DFT results

Calculations on a free-standing 1 nm diameter [100] nanowire of CuAl2 [I4/mcm] (33 atoms per repeat, as Al22Cu11) with PBEsol on rescaled r2SCAN geometries (remark: not checked against measurements; partly reconstructed from the ideal cut) yield a per-atom excess energy E_exc vs. bulk (0 K) of 0.549 eV per atom and a (E − E_bulk)/A at 0 K (A the nominal surface area) of 1.53 J m⁻².
Calculations on an O atom (neighbours Ga at 1.88 Å (which has 4 O), Zn at 1.95 Å (3 O), Zn at 2.10 Å (5 O), In at 2.14 Å (5 O); 2.62 Å from the defect) at an O vacancy (charge +1; the missing O was bonded to 1 In, 1 Ga and 2 Zn; nearest metals Zn at 1.8 Å, Zn at 1.8 Å, In at 2.6 Å, Ga at 2.9 Å and Zn at 3.5 Å) in amorphous In-Ga-Zn-O (In:Ga:Zn = 5:1:6) with HSE06 on r2SCAN geometries (remark: not checked against measurements; a learned potential made the glass; it may ionize in a larger cell; this form is never the stable one in HSE06) yield an A_iso(¹⁷O) of -59.7 MHz, a ¹⁷O hyperfine principal value (smallest in magnitude) of -51.7 MHz, an intermediate-magnitude principal component of the oxygen-17 hyperfine interaction of -52.3 MHz and a principal ¹⁷O HFCC (largest in magnitude) of -75.1 MHz.
Calculations on N_O in amorphous In-Ga-Zn-O (In:Ga:Zn = 2:2:1) (at an O site with original bond lengths of 1.83 and 1.99 Å (Ga–O) and 2.14 Å (In–O)) with HISS (remark: a learned potential made the glass; not checked against measurements, and a related check on crystals missed; a single hole may be bound too weakly; one site in one model) yield a charge-state transition level (+/0) under the CBM of 2.00 eV, a charge-state transition level (0/-) under the CBM of 0.84 eV, a charge-state transition level (+/0) referenced to the VBM of 1.34 eV and a charge-state transition level (0/-) referenced to the VBM of 2.50 eV.
With LC-ωPBE-D3(BJ)/SMD//B3LYP-D4, we obtain for the aqueous cleavage of the Ge-O bond of Ge(OH)3-OGe(OH)3 (a cluster model of GeO2) by H3PO4 (3 further explicit waters, etchant at 1 mol/L, associative path) (remark: this method missed its lab check) a ΔG of the reactant complex vs. separated reactants (25 °C) of 5.8 kJ/mol, a Gibbs free energy of the first transition state (Ge-O bond formation) relative to the separated reactants at 25 °C of 24.9 kJ/mol, a free energy of the adduct intermediate relative to the isolated reactants at 25 °C of 20.0 kJ/mol, a Gibbs energy of the Ge–O cleavage/H-transfer transition state TS2 at 25 °C relative to the reactants at infinite separation of 38.4 kJ/mol and a G(product complex) − G(separated reactants) at 25 °C of 18.5 kJ/mol.
With optB88-vdW//rev-vdW-DF2, we obtain for the reaction H2O* → OH* + H* on Si-terminated MnP-type RhSi(011) (axes b < a < c) (remark: the same calculation in rev-vdW-DF2 missed its lab check) an activation energy (E_a) relative to the adsorbed reactant state of 0.32 eV and a transition-state energy referenced to the vapour-phase reactant of -0.31 eV.
With r2SCAN+rVV10, we obtain for interstitial Cl in zinc-blende InAs [F-43m] a Bader charge of the Cl atom in charge state +1 of -0.62 e.
With r²SCAN, we obtain for a Cl–Se defect pair (Cl_{i}–Se_{Si}) in diamond cubic elemental silicon (q = +1) (remark: such values missed their lab check; one k-point can split like atoms by about 0.3 eV; the frozen core may make Si's shifts 10 to 20% too large) an initial-state chemical shift of the Si 2p binding energy with respect to the defect-free host, averaged over 2 atoms located 2.5 Å from the center of the defect of 0.96 eV, an initial-state Si 2p core-level binding energy shift relative to the pristine crystal for an atom 2.7 Å from the defect center of 0.92 eV, an initial-state Si 2p core-level binding energy shift relative to the pristine crystal for an atom 3.3 Å from the defect center of 0.59 eV, an initial-state chemical shift of the Si 2p binding energy with respect to the defect-free host, averaged over 2 atoms located 3.7 Å from the center of the defect of 0.43 eV, an initial-state chemical shift of the Si 2p binding energy with respect to the defect-free host, averaged over 2 atoms located 3.8 Å from the center of the defect of 0.43 eV and an initial-state chemical shift of the Si 2p binding energy with respect to the defect-free host, averaged over 2 atoms located 3.9 Å from the center of the defect of 0.23 eV.
With HSE06 on r2SCAN geometries, we obtain for InGaZnO4 (R3m) with Ti on 11.1% of the Zn sites (1.4×10²¹ cm⁻³) (crystal with Ga and Zn in separate layers, periodic array of neutral dopants, at the undoped r2SCAN lattice, no spin-orbit coupling) (remark: this method missed its lab check) a theoretical change in E_g on adding as many electrons to the undoped host in jellium of -0.130 eV, an absorption-edge blueshift for the pristine host with as many added electrons and a uniform compensating background of 1.257 eV, an electron optical mass in the jellium-doped pure host at equal carrier density of 0.443 m₀ and an unscreened ħω_p (undoped host, same electron count, jellium background) of 2.06 eV.
Calculations on the Ru adatom on Os2Al3-structured Ru2Al3(110) with mixed Al–Ru termination (ideal truncation of the bulk crystal) with r²SCAN (remark: this method missed its lab check on pure metals' adatoms; its lowest form is Ru on Al's site plus Al adatom; uses lower magnetic states in which it wasn't relaxed; this ideal face wouldn't be stable in equilibrium) yield a diffusion barrier across [-110] measured from the lowest-energy metastable state on the pathway of 0.66 eV.
Calculations on a surface O atom (bonded to 2 Al; 4.9 Å below the adsorbate-free surface's top heavy atom) beside reacted W(NtBu)2(NMe2)2 (turned into C12H31N4W (with H from the slab, on O)) on non-crystalline Al2O3 carrying 7.2 OH per nm² of surface (surface coverage 0.45 nm⁻²) with PBEsol ΔSCF on r2SCAN+rVV10 geometries (remark: its lab check passed, but had no case like this; one small patch, and a learned potential made the glass; the surface is metastable, as it has a lower form; other products may be lower) yield an O 1s BE (vs. E_vac of the adsorbate-free surface, one-point calibration to experiment) of 534.67 eV and an O 1s CLS relative to the substrate component of -1.37 eV.
Calculations on a surface Al atom (bonded to 6 Ru and 3 Al, and to Cl of the adsorbate; level with the adsorbate-free surface's top heavy atom; one of 2 alike) beside reacted WCl5 (split into Cl3W (on Al and Ru) and 2 × Cl (on Al and Ru)) on clean RuAl(110) (surface coverage 1.00 nm⁻²) with r2SCAN ΔSCF on r2SCAN+rVV10 geometries (remark: its lab check passed, but had no case like this; its calibration, in a metal, may not carry over; other products may be lower) yield an Al 2p3/2 core-level binding energy (CLBE, Fermi-level reference, aligned to one measured peak) of 72.25 eV.
Calculations on the Σ17(530)[001] STGB in bcc Ta with r²SCAN (remark: not checked against measurements) yield a work of separation relative to the crystal's relaxed free surfaces of 4.02 J m⁻² and a Griffith work of fracture of the perfect crystal on the boundary planes of 5.43 J m⁻².
With HSE06 ΔSCF on r2SCAN geometries, we obtain for an O atom (neighbours Ga at 1.89 Å (which has 4 O), Ga at 2.11 Å (5 O), In at 2.16 Å (5 O), Zn at 2.17 Å (4 O); 1.68 Å from the defect) at an O vacancy (charge +2; the missing O was bonded to 1 In, 1 Ga and 1 Zn; nearest metals Zn at 2.0 Å, Ga at 2.5 Å, In at 2.5 Å, Zn at 3.2 Å and Ga at 3.6 Å) in amorphous In-Ga-Zn-O (In:Ga:Zn = 4:2:3) (remark: not checked against measurements; a learned potential made the glass; without the cell's charged background, about 0.2 eV higher per unit of positive charge) a core-electron binding energy shift ΔCEBE of O 1s from the O mean in the defect-free film of 1.38 eV.
With PBEsol ΔSCF on HSE06 geometries, we obtain for an O atom (bonded to 4 Ga at 1.88 to 2.13 Å; 6.1 Å into the β-Ga2O3 from the interface) in a stack of amorphous SiO2 layer on beta-Ga2O3(-201) (remark: atoms' shifts narrowly missed their lab check; one small model of the interface) an O 1s BE shift vs. the mean BE inside β-Ga2O3 of 0.14 eV, an initial-state part of the O 1s shift (relative to the mean line inside the β-Ga2O3) of 0.29 eV and a final-state (screening) part of the O 1s shift (relative to the mean line inside the β-Ga2O3) of -0.15 eV.
Calculations on the electron-impact fragmentation of SiH2Br gas into the cation SiHBr⁺ and the atomic anion H⁻ with r2SCAN-D4//ωB97X-D3(BJ) (remark: not checked against measurements) yield a thermochemical threshold at 0 K of 10.81 eV.
Calculations on the reaction [C4H9S]* + MoCl5 → Cl* + [C4H9S]MoCl4* at a full inhibitor layer of butanethiol (bound by BuSH → C4H9S* + ½ H2; 5.9 per nm²), less one molecule per cell, on pristine Mo(110) (supercell area 1.54 nm², p_gas = 10 Pa) with transition-state theory on r2SCAN+rVV10 (remark: not checked against measurements; from a constrained structure, not a true saddle; other bonds change too; the adsorbed precursor is ionized, so this holds only at about one per cell; the separated products may be too high; the top may be a constrained point on the way into the layer; with estimated vibrations) yield a common logarithm of the net per-site reaction rate in s⁻¹ at 250 °C, competition from other reactions ignored of 4.1, a common logarithm of the net per-site reaction rate in s⁻¹ at 400 °C, competition from other reactions ignored of 4.1 and a common logarithm of the net per-site reaction rate in s⁻¹ at 550 °C, competition from other reactions ignored of 4.0.